When AgBiO2 (C2/m) (+2.4% uniaxial strain along [001]) is calculated with DFT-LDA, the computed bandgap is 0.85 eV.